When rhombohedral O3 Ru1 Ti1 (R-3, no. 148) is calculated with MACE-MPA-0 (machine-learned potential) (remark: doubtful: it relaxed to a cell whose proportions differ from the given one's by over 8%), the lowest optical phonon frequency at Γ (imaginary shown as negative) is 118.0 1/cm.